Simulation summary

crystal, space group, system, theory, result
Hf₂ZrSn₂Se₁₀, P-3m1, -, PET-MAD-S 1.6+D3(BJ) (machine-learned potential), elastic stiffness c44 8.75 GPa; Poisson's ratio ν_H in the Hill approximation 0.252
Zr₂HgGa, P4/mmm, -, PET-OMat-S (machine-learned potential), elastic stiffness c44 70.11 GPa; Poisson's ratio ν_H in the Hill approximation 0.333; polycrystalline P-wave velocity 4.022 km/s; S-wave velocity of the polycrystalline material 2.011 km/s; Debye temperature Θ_D from the average sound velocity 246.9 K
In₆GaAlN₈, P3m1, -, GFN1-xTB (tight binding), elastic stiffness c44 26.69 GPa; Poisson's ratio ν_H in the Hill approximation 0.322; H_V (empirical estimate) 4.979 GPa; polycrystalline P-wave velocity 4.646 km/s; S-wave velocity of the polycrystalline material 2.379 km/s; Debye temperature Θ_D from the average sound velocity 314.9 K
CoPd₂Pt₄, R3m, -, MACE-MPA-0 (machine-learned potential), elastic stiffness c44 47.98 GPa; Poisson's ratio ν_H in the Hill approximation 0.365; polycrystalline P-wave velocity 4.296 km/s; S-wave velocity of the polycrystalline material 1.978 km/s; Debye temperature Θ_D from the average sound velocity 268.6 K
W3Cr2, P4/mmm, -, PET-OMat-S (machine-learned potential), elastic stiffness c44 107.7 GPa; Poisson's ratio ν_H in the Hill approximation 0.304; polycrystalline P-wave velocity 5.358 km/s; S-wave velocity of the polycrystalline material 2.843 km/s; Debye temperature Θ_D from the average sound velocity 389.1 K
ScRuC2, P4/nmm, -, PET-OMat-S (machine-learned potential), elastic stiffness c44 30.46 GPa; Poisson's ratio ν_H in the Hill approximation 0.361; polycrystalline P-wave velocity 6.857 km/s; S-wave velocity of the polycrystalline material 3.200 km/s; Debye temperature Θ_D from the average sound velocity 472.0 K
Hg₃Cd₃SSe₅, P3m1, -, PET-OMat-S (machine-learned potential), elastic stiffness c44 13.26 GPa; Poisson's ratio ν_H in the Hill approximation 0.348; polycrystalline P-wave velocity 3.174 km/s; S-wave velocity of the polycrystalline material 1.534 km/s; Debye temperature Θ_D from the average sound velocity 165.7 K
Ga₈Se₅S₃, P3m1, -, MACE-MPA-0+D3(BJ) (machine-learned potential), elastic stiffness c44 12.32 GPa; Poisson's ratio ν_H in the Hill approximation 0.259
InTlBr6, R-3, -, SevenNet-0 (machine-learned potential), elastic stiffness c44 10.05 GPa; Poisson's ratio ν_H in the Hill approximation 0.118; polycrystalline P-wave velocity 1.755 km/s; S-wave velocity of the polycrystalline material 1.155 km/s; Debye temperature Θ_D from the average sound velocity 116.4 K
MgLaPd₂, R-3m, -, PET-MAD-S 1.6 (machine-learned potential), elastic stiffness c44 23.46 GPa; Poisson's ratio ν_H in the Hill approximation 0.316; polycrystalline P-wave velocity 3.647 km/s; S-wave velocity of the polycrystalline material 1.893 km/s; Debye temperature Θ_D from the average sound velocity 226.5 K
ZrGaNi₆, P4/mmm, -, MACE-MPA-0 (machine-learned potential), elastic stiffness c44 107.3 GPa; Poisson's ratio ν_H in the Hill approximation 0.307; polycrystalline P-wave velocity 5.737 km/s; S-wave velocity of the polycrystalline material 3.026 km/s; Debye temperature Θ_D from the average sound velocity 434.5 K
Co₅RhPt₂, P3m1, -, MACE-MPA-0 (machine-learned potential), elastic stiffness c44 21.69 GPa; Poisson's ratio ν_H in the Hill approximation 0.376
BaLiSeF, P4/nmm, -, PET-MAD-S 1.6 (machine-learned potential), elastic stiffness c44 31.19 GPa; Poisson's ratio ν_H in the Hill approximation 0.246; polycrystalline P-wave velocity 4.058 km/s; S-wave velocity of the polycrystalline material 2.356 km/s; Debye temperature Θ_D from the average sound velocity 279.3 K
Na₆GeSO₈, I4₁/amd, -, MACE-MPA-0 (machine-learned potential), elastic stiffness c44 22.20 GPa; Poisson's ratio ν_H in the Hill approximation 0.308; polycrystalline P-wave velocity 5.258 km/s; S-wave velocity of the polycrystalline material 2.770 km/s; Debye temperature Θ_D from the average sound velocity 371.1 K
Pd₅InSb, P4/mmm, -, PET-OMAD-S (machine-learned potential), elastic stiffness c44 72.01 GPa; Poisson's ratio ν_H in the Hill approximation 0.346; polycrystalline P-wave velocity 4.503 km/s; S-wave velocity of the polycrystalline material 2.183 km/s; Debye temperature Θ_D from the average sound velocity 284.4 K
CeIrAl₄Ge₂, P4/mmm, -, PET-OMat-S (machine-learned potential), elastic stiffness c44 53.31 GPa; Poisson's ratio ν_H in the Hill approximation 0.278; polycrystalline P-wave velocity 4.923 km/s; S-wave velocity of the polycrystalline material 2.732 km/s; Debye temperature Θ_D from the average sound velocity 340.4 K
NbCo4Al5, P4/mmm, -, PET-OMat-S (machine-learned potential), elastic stiffness c44 130.0 GPa; Poisson's ratio ν_H in the Hill approximation 0.251; polycrystalline P-wave velocity 7.014 km/s; S-wave velocity of the polycrystalline material 4.044 km/s; Debye temperature Θ_D from the average sound velocity 574.1 K
SrAuP, P-6m2, -, PET-OMat-S (machine-learned potential), elastic stiffness c44 26.93 GPa; Poisson's ratio ν_H in the Hill approximation 0.283; polycrystalline P-wave velocity 3.831 km/s; S-wave velocity of the polycrystalline material 2.109 km/s; Debye temperature Θ_D from the average sound velocity 243.8 K
TiMoN₂, R-3m, -, MACE-MPA-0 (machine-learned potential), elastic stiffness c44 142.0 GPa; Poisson's ratio ν_H in the Hill approximation 0.320; polycrystalline P-wave velocity 7.730 km/s; S-wave velocity of the polycrystalline material 3.980 km/s; Debye temperature Θ_D from the average sound velocity 617.8 K
MgHg3S2Se2, R3m, on the lattice of MgCd3S2Se2, r2SCAN meta-GGA, elastic stiffness c44 12.52 GPa; Poisson's ratio ν_H in the Hill approximation 0.388; polycrystalline P-wave velocity 3.419 km/s; S-wave velocity of the polycrystalline material 1.465 km/s; Debye temperature Θ_D from the average sound velocity 165.5 K
Hg2Zn2SeTe3, P-4m2, -, GGA-PBEsol, elastic stiffness c44 25.02 GPa; Poisson's ratio ν_H in the Hill approximation 0.336; polycrystalline P-wave velocity 3.219 km/s; S-wave velocity of the polycrystalline material 1.601 km/s; Debye temperature Θ_D from the average sound velocity 172.8 K
Mn₂Fe₅In, I4/mmm, fixed Mn₂Fe₅Al cell, MACE-MPA-0 (machine-learned potential), elastic stiffness c44 144.1 GPa; Poisson's ratio ν_H in the Hill approximation 0.356; polycrystalline P-wave velocity 5.658 km/s; S-wave velocity of the polycrystalline material 2.676 km/s; Debye temperature Θ_D from the average sound velocity 397.5 K
Ta₂Co, I4/mcm, -, EAM (force field), elastic stiffness c44 53.42 GPa; Poisson's ratio ν_H in the Hill approximation 0.362; polycrystalline P-wave velocity 3.916 km/s; S-wave velocity of the polycrystalline material 1.823 km/s; Debye temperature Θ_D from the average sound velocity 243.9 K
Ru₂Ni₂Cu₂AlGa, P4mm, -, PET-OMat-S (machine-learned potential), elastic stiffness c44 113.2 GPa; Poisson's ratio ν_H in the Hill approximation 0.353